At the r2SCAN level, MgSe2 (Pnnm) shows a theoretical smallest direct gap of 1.594 eV.
At the GW (G0W0 from PBEsol) level, In7NP6 (I-4m2) shows a theoretical smallest direct gap of 0.614 eV.
At the M08-SO level, HfZrPtS6 (P3m1) (+0.75% biaxial strain in the (0001) plane) shows a theoretical smallest direct gap of 4.255 eV.
At the HSE06 level, trigonal SrHfV2O8 (P-3m1) shows a theoretical smallest direct gap of 4.668 eV.
According to r2SCAN, hexagonal BaNiO3 (P6_3mc) (biaxial ε_∥ = +2%, (0001) plane) (remark: doubtful) has a theoretical smallest direct gap of 1.776 eV.
At the optB88-vdW level, orthorhombic Cs3TaSe2Po2 (Fmm2) shows a theoretical smallest direct gap of 1.632 eV.
At the HSE06 level, tetragonal TlInTe2 (I4/mcm) (at 6 gigapascals) shows a theoretical smallest direct gap of 0.523 eV.
At the HSE06 level, wurtzite ZnSe (P6_3mc) shows a theoretical smallest direct gap of 2.473 eV. In experiments on it, the band gap is 2.8 eV (wurtzite, 0 K, direct).